Calculated properties

According to r2SCAN meta-GGA, the (001) face of Ti-In compound Ti2In (Cmcm) (12.0 Å slab) has a density of states within about 0.2 eV of the Fermi energy of 1.349 states/eV per atom.

At the DFT (PBEsol) level, a (100) film of Ca2Ir2In (about 10 Å thick (on the ordered crystal's own axes), with Ba for the outermost Ca) shows a density of states within about 0.2 eV of the Fermi energy of 0.594 states/eV per atom.

According to DFT (PBEsol), the (001) face of Nb-Ni compound NbNi2 (I4/mmm) (11.7 Å slab) (remark: doubtful: the average over energy may be far from the value at the Fermi level itself, and can even change the other way) has a density of states within about 0.2 eV of the Fermi energy of 0.800 states/eV per atom.

At the DFT (PBEsol) level, a (010) film of Ir2Pt (about 12 Å thick) shows a density of states within about 0.2 eV of the Fermi energy of 1.094 states/eV per atom.

At the HSE03 level, the (110) face of Y-Cu-Zn compound Y3Cu2Zn4 (C2/m) (7.9 Å slab) shows a density of states within about 0.2 eV of the Fermi energy of 0.776 states/eV per atom.

According to HSE06 hybrid DFT, the V-Cr compound VCr2 (I4/mmm) has a density of states within about 0.2 eV of the Fermi energy of 0.379 states/eV per atom and a mean Fermi speed of 6.743 10⁵ m/s.

According to HSEsol, the (100) face of Ba-Mg-Au-Ag compound BaMg2AuAg (I4mm) (4.5 Å slab) (remark: doubtful) has a density of states within about 0.2 eV of the Fermi energy of 0.427 states/eV per atom.

At the HISS level, the (11-20) face of V-Cr compound V3Cr4 (R3m) (8.1 Å slab) shows a density of states within about 0.2 eV of the Fermi energy of 0.650 states/eV per atom.

At the r2SCAN+SOC level, the (001) face of platinum telluride Pt8Te (I4/mmm) (4.0 Å slab) (remark: doubtful) shows a density of states within about 0.2 eV of the Fermi energy of 1.240 states/eV per atom.

At the HSE06 hybrid DFT level, a film with its surfaces parallel to the (111) planes of CmPd3 (~7 Å thick, outermost Cm replaced by Zr) shows a density of states within about 0.2 eV of the Fermi energy of 0.366 states/eV per atom, a DOS spin polarization near E_F of 3.16 % and a highest spin moment of any atom of 6.750 μB.

At the DFT (PBEsol) level, Pt3Ag2 (P-3m1) shows a density of states within about 0.2 eV of the Fermi energy of 0.840 states/eV per atom.

According to optB88-vdW, the (001) face of zirconium molybdenum silicide ZrMoSi (Pnma) (12.3 Å slab) has a density of states within about 0.2 eV of the Fermi energy of 0.604 states/eV per atom.